{"compound": "FeSb3O7", "space_group": "P21", "method": "DFT-r2SCAN", "enthalpy of formation [eV/atom]": -1.4}
{"compound": "CaY2O4", "space_group": "Fd-3m", "method": "DFT-r2SCAN", "enthalpy of formation [eV/atom]": -3.6}
{"compound": "HfMn3Pd12", "space_group": "Im-3m", "method": "DFT-r2SCAN", "enthalpy of formation [eV/atom]": -0.5}
{"compound": "Ca2Cu3Si5", "space_group": "Ibam", "method": "DFT-r2SCAN", "enthalpy of formation [eV/atom]": -0.3}
{"compound": "antifluorite lithium telluride", "method": "r2SCAN+rVV10", "enthalpy of formation [eV/atom]": -1.2, "experiment": "formation enthalpy = -85 kcal/mol (298 K)"}
{"compound": "Ca9Ge3O2", "space_group": "P-3m1", "method": "DFT-r2SCAN", "enthalpy of formation [eV/atom]": -1.3}
{"compound": "KCd2Br5", "space_group": "P21/m", "method": "r2SCAN+rVV10", "enthalpy of formation [eV/atom]": -1.2}
{"compound": "LiLaSe2", "space_group": "R-3m", "method": "DFT-HSE06", "enthalpy of formation [eV/atom]": -1.9}